Simulation summary

Al2 In1 P3 (space group P3m1, trigonal), neutral V_P (next to 3 Al and 1 In), periodic cell with 24 atoms by PBEsol+D3(BJ) (remark: doubtful: the moment doesn't fit the electron count, so bands are partly filled on this k-mesh) -> total spin magnetic moment of the cell 0.778 Bohr magnetons, maximum site-projected spin moment 0.128 Bohr magnetons
AlH3 (space group Fd-3m), neutral Al vacancy, 64-atom cell by r²SCAN+D3(BJ) (remark: doubtful) -> total spin magnetic moment of the cell 1 Bohr magnetons
Na2H6SeSO10 (space group P1), Pb substituting for Na (site 1 of 2), 1 in 4 by PBEsol+D3(BJ) -> total spin magnetic moment of the cell 1 Bohr magnetons, maximum site-projected spin moment 0.368 Bohr magnetons
spinel Zn₂SnO₄ (space group Fd-3m, cubic), neutral Zn_Sn, periodic cell with 28 atoms by BLYP+U (remark: doubtful: the moment doesn't fit the electron count, so bands are partly filled on this k-mesh) -> total spin magnetic moment of the cell 1.131 Bohr magnetons, maximum site-projected spin moment 0.121 Bohr magnetons
ordered GaSe₀.₇₅S₀.₂₅ (space group P3m1, trigonal), Ge_Ga (site 3 of 4), biaxial ε_∥ = -2.4% on (0001), doping level 1/16 by LDA (remark: doubtful: the moment doesn't fit the electron count, so bands are partly filled on this k-mesh) -> total spin magnetic moment of the cell 0.555 Bohr magnetons, maximum site-projected spin moment 0.114 Bohr magnetons
Janus SnSSe (space group P3m1, trigonal), P_Se, biaxial ε_∥ = +0.75% on (0001), doping level 1/9 by HSE03 (remark: doubtful) -> total spin magnetic moment of the cell 1 Bohr magnetons
GaAl4As3Sb2 (space group Cm), neutral Al interstitial, 30-atom cell by r²SCAN+D3(BJ) (remark: doubtful) -> total spin magnetic moment of the cell 0.333 Bohr magnetons, maximum site-projected spin moment 0.008 Bohr magnetons
Cd1 Hg2 Se3 (space group P3m1, trigonal), neutral V_Hg (site 1 of 2), periodic cell with 24 atoms by LAK (remark: doubtful: the moment doesn't fit the electron count, so bands are partly filled on this k-mesh) -> total spin magnetic moment of the cell 0.910 Bohr magnetons, maximum site-projected spin moment 0.092 Bohr magnetons